crystal; symmetry; system; method; remark; result
perovskite CaTiO3 with 1 Bi for Ca and 1 Na for Ca in 8 formula units; -; lowest arrangement found, stress-free, space group Pm, pseudocubic axes a ≤ b ≤ c, single domain at 0 K and fixed strain; GGA-PBEsol; "the same calculation in r2SCAN+rVV10 missed its lab check; the perovskite cell's tilts and polarity may come from its cation order; the cell is polar, so this may be a frozen ferroelectric's response; r2SCAN+rVV10 overestimates undoped CaTiO3's permittivity"; "average static dielectric constant 279; static dielectric constant along a 382; b-axis static dielectric constant 344; c-axis static κ 111"
zero-bias MIM junction of FE Hf0.5Zr0.5O2(001) (Pca2_1) with W(110) on both sides; -; 8 cation planes thick, ordered alloy, bcc W strained to fit the film, abrupt single-domain model, polarization counted from cubic fluorite, with 1/2 O removed and 1/2 F added for each outermost cation at its top interface, polarized toward the top interface; PBEsol on r2SCAN+rVV10 geometries; the same calculation in HSE06 missed its lab check; electron Schottky barrier height with polarization pointing toward the interface 1.62 eV
amorphous In-Ga-Zn oxide (In:Ga:Zn = 1:4:1); -; "Zn atom (bonded to 4 O; 3.86 Å from the defect) at an O vacancy (charge +2; the missing O was bonded to 1 In, 1 Ga and 1 Zn; nearest metals Ga at 2.4 Å, Zn at 2.6 Å, In at 2.6 Å, Ga at 2.8 Å and Ga at 2.9 Å)"; r²SCAN; "such values missed their lab check; a learned potential made the glass"; "⁶⁷Zn NQCC (C_Q) 42.4 MHz; EFG asymmetry parameter η 0.44"
Hf diffusing along the Ir(111)/TiN(111) CSL interface (Ti termination); -; 16:13 supercell match, relative rotation 13.9°, with the strain (0.8% and 0.8%) applied to TiN; RPBE; "the same calculation in r2SCAN missed its lab check; an idealized interface; metastable, as the host can rebuild around the defect"; "activation energy for diffusion along [-101] (including any defect formation energy) 3.38 eV; activation energy for diffusion along [1-21] (including any defect formation energy) 3.38 eV; activation energy difference relative to bulk diffusion, along the easiest direction -0.53 eV; Q_gb,min − Q_bulk + E_seg -0.51 eV"
Pca2₁ Hf0.5Zr0.5O2 with 6.25% Lu on cation sites, compensated by vacancies on 1.56% of O sites; -; film orientation (001), 0% biaxial strain, single quasi-random Hf15Zr15Lu2O63 supercell, lowest unconstrained path located for switching 32 formula units; GGA-PBEsol; "not checked against measurements; the path passes a structure below both polar states"; activation barrier for ferroelectric switching 30.6 meV per formula unit
HfZrO4; Pc; La on Zr's site next to a vacancy of O, on the O site with 1 Hf + 2 Zr neighbours at a mean 2.11 Å, net spin 1 μB at charge +2 and 0 μB at charge +1; HSE; "the host also self-traps holes; such energies were too low in their lab check"; vertical photoionization energy for hole emission from charge state +2 1.92 eV
unsupported 6-cation-layer slab model of the (100) surface of cubic fluorite CeO2 (Fm-3m); -; Cl substituted for O at 2 Cl per O, 1 O replaced per 29 Å² on each face; r2SCAN+rVV10; not checked against measurements; "surface formation energy (mean of both faces, relative to the crystal and free HCl and H2O at 0 K) 0.69 J/m^2; energy relative to the bulk cubic (fluorite, Fm-3m) phase and free HCl and H2O at 0 K 210.7 meV per cation; ΔE_rxn per O exchanged for 2 Cl (clean-slab reference, HCl consumed, H2O formed, negative if favored) -2.263 eV; abs. face-to-face vacuum-level offset 0.00 eV; ionisation potential shift relative to the clean slab (measured from the bulk valence band maximum, averaged over the two faces) 1.46 eV"
cubic Y2O3; Ia-3; Cu_Y, charge +1, spin 1/2, on the Y site with 6 O at a mean 2.28 Å, about C1 symmetry, nucleus: Cu with 4 O at 1.86 to 1.91 Å, part of the defect, 3.23 Å from the atom with the most spin; DD-PBE0 on HSE06 geometries; not checked against measurements; copper-63 quadrupolar coupling constant 104 MHz
amorphous GaZnO_x (Ga/Zn = 2/1); -; "O atom (bonded to 2 Ga and 1 Zn; 2.20 Å from the defect) at interstitial H (charge -1; as a hydroxyl; nearest metals Ga at 2.4 Å, Zn at 2.7 Å, Ga at 2.7 Å, Ga at 3.0 Å and Zn at 3.1 Å)"; HSE06 on r2SCAN geometries; "such values missed their lab check; a learned potential made the glass; metals trap two of the electrons"; ¹⁷O NMR quadrupolar coupling parameter C_Q 5.23 MHz
interstitial O near the interface of amorphous Al2O3 on monolayer MoS2; -; 2.1 Å into the amorphous Al2O3 from interface 1, bonded to 1 Al + 1 O at charge +2, bonded to 2 Al + 1 H at charge -2; HSE06+D3(BJ); "one site in one model; the defect moves or rebonds away from this site"; "net spin magnetic moment in charge state -2 0.00 μB; distance from the O atom to its nearest bonded neighbor, H, in the -2 charge state 0.971 Å; IAO charge of the O atom, charge state -2 -0.83 e"
a-In–Ga–Zn–O with cation ratio In:Ga:Zn = 1:1:2; -; "O atom (bonded to 1 In and 2 Zn; 2.48 Å from the defect) at an O vacancy (charge +2; the missing O was bonded to 2 In and 2 Zn; nearest metals Zn at 2.3 Å, In at 2.3 Å, In at 2.4 Å, Zn at 2.9 Å and Zn at 3.2 Å)"; r²SCAN; "not checked against measurements; a learned potential made the glass; includes a lasting rearrangement of the glass; without the cell's charged background, about 0.2 eV higher per unit of positive charge; with the core hole its sign may differ"; "initial-state ΔBE(O 1s) vs. the O mean in the defect-free film -0.16 eV; initial-state contribution to the O 1s binding energy shift, referenced to the same atom with no defect present 0.39 eV"
4H-SiC; -; F_C–Ga_Si, 4H polytype, charge +1, spin 1/2, on the hexagonal site of Si and the quasi-cubic site of C, about C1 symmetry, nucleus: Ga with 3 C at 1.94 to 1.95 Å, part of the defect, 3.44 Å from the atom with the most spin; r2SCAN on HSE06 geometries; this charge is never the stable one; "C_Q(⁶⁹Ga) 109 MHz; atomic spin population (Voronoi partitioning) 0.058 electrons"
gas-phase protolysis Cu(iPr-amd) + (CH3)2NNH2 → Cu(CH3N(CH3)NH) + HiPr-amd; -; HiPr-amd: N,N'-diisopropylacetamidine, iPr-amd: N,N'-diisopropylacetamidinate; r2SCAN-D4//ωB97X-D3(BJ); "the same calculation in ωB97M-V missed its lab check on activation energies; the saddle lies below the separated products"; Δ‡H at 298 K (singlet PES, referenced to separated reactants) -114.7 kJ mol⁻¹
a-In–Ga–Zn–O with cation ratio In:Ga:Zn = 1:3:6; -; "Zn atom (bonded to 4 O; 3.68 Å from the defect) at an O vacancy with one H 3.6 Å away (charge -1; as H on metal; the missing O was bonded to 4 Zn; the metals nearest to the vacant site are Zn at 1.6 Å, In at 1.6 Å, Zn at 1.9 Å, Zn at 3.3 Å and Zn at 3.5 Å)"; HSE06 on r2SCAN geometries; "such values missed their lab check; a learned potential made the glass; metals trap two of the electrons, and in HSE06 such forms are almost never as stable as charge +1"; ⁶⁷Zn NQCC (C_Q) 12.5 MHz
Zr2Al2O7 (amorphous); -; reaction Zr-O + H2 → Zr-H + H-O of one molecule with one Zr-O bond, one typical reaction site, bond length 2.16 Å, first shell of the attacked Zr: 6 O, of the leaving O: 1 Al and 2 Zr at 117° and 125° to the bond; transition-state theory on r2SCAN+rVV10; "not checked against measurements; a learned potential made the glass; other bonds change too; the search is unsure in glasses with a metal; the attacked bond doesn't fully break; no tunnelling or back reaction"; "log10 rate coefficient (s⁻¹, molecule already at the bond, 400 °C) 0.7; log10 of the reaction rate per bond in s⁻¹ at 400 °C, in equilibrium with the gas at 1 bar -12.8; log10 rate coefficient (s⁻¹, molecule already at the bond, 900 °C) 5.6; log10 of the reaction rate per bond in s⁻¹ at 900 °C, in equilibrium with the gas at 1 bar -4.7"
GaN; -; Ir_Ga, charge +1, spin 1/2, about Cs symmetry, nucleus: Ga with 4 N at 1.93 to 1.94 Å, 3.26 Å from the atom with the most spin, mean of 2 alike; r2SCAN on HSE06 geometries; -; "C_Q(⁶⁹Ga) 8.84 MHz; atomic spin population (Voronoi partitioning) 0.013 electrons"